Computed values

We ran r²SCAN+rVV10 on Ni2Te (Cmcm) and found that its shear modulus is 30 GPa and its Young's modulus is 74 GPa.